First-principles data

r2SCAN gives Ti2Ge3Si (C2221) an electron occupation of the 3p subshell per silicon atom of 2.7 and an E_F-referenced center of mass of the occupied Si 3p partial DOS of -3.78 eV. r2SCAN+rVV10 gives CdCa2Cl6 (C2/m) an electron occupation of the 4d subshell per cadmium atom of 10, a cadmium 4d band centre (filled states only, valence band top at zero) of -6.33 eV, an electron occupation of the 3p subshell per chlorine atom of 5.7 and a chlorine 3p band centre (filled states only, valence band top at zero) of -1.23 eV. r2SCAN+rVV10 gives Fr2SiSe4 (C2/m) an electron occupation of the 3p subshell per silicon atom of 2.3, an electron occupation of the 4p subshell per selenium atom of 4.6 and a selenium 4p band centre (filled states only, valence band top at zero) of -1.81 eV. r2SCAN gives AgY2Ge (Amm2) an electron occupation of the 4p subshell per germanium atom of 3.4 and an E_F-referenced center of mass of the occupied Ge 4p partial DOS of -2.13 eV. r2SCAN predicts that Pd4InGa3 (R3) has an electron occupation of the 4d subshell per palladium atom of 9.3, an E_F-referenced center of mass of the occupied Pd 4d partial DOS of -3.33 eV, an electron occupation of the 5s subshell per indium atom of 1.0, an E_F-referenced center of mass of the occupied In 5s partial DOS of -6.25 eV, an electron occupation of the 5p subshell per indium atom of 2.0 and an E_F-referenced center of mass of the occupied In 5p partial DOS of -3.91 eV. r2SCAN+rVV10 predicts that La6IrCl11 (C2/m) has an electron occupation of the 5d subshell per lanthanum atom of 1.7, a lanthanum 5d band centre (filled states only, valence band top at zero) of -3.60 eV, an electron occupation of the 4f subshell per lanthanum atom of 0.2, a lanthanum 4f band centre (filled states only, valence band top at zero) of -3.46 eV, an electron occupation of the 5d subshell per iridium atom of 7.7 and an iridium 5d band centre (filled states only, valence band top at zero) of -2.66 eV. r2SCAN predicts that PbCdLi2 (Fm-3m) has an electron occupation of the 4d subshell per cadmium atom of 10, an E_F-referenced center of mass of the occupied Cd 4d partial DOS of -9.20 eV, an electron occupation of the 6s subshell per lead atom of 1.7, an E_F-referenced center of mass of the occupied Pb 6s partial DOS of -8.72 eV, an electron occupation of the 6p subshell per lead atom of 3.8 and an E_F-referenced center of mass of the occupied Pb 6p partial DOS of -2.12 eV. r2SCAN+rVV10 predicts that AlAgBr4 (P-42c) has an electron occupation of the 4d subshell per silver atom of 9.9, a silver 4d band centre (filled states only, valence band top at zero) of -1.82 eV, an electron occupation of the 3p subshell per aluminum atom of 1.6, an electron occupation of the 4p subshell per bromine atom of 5.4 and a bromine 4p band centre (filled states only, valence band top at zero) of -2.14 eV.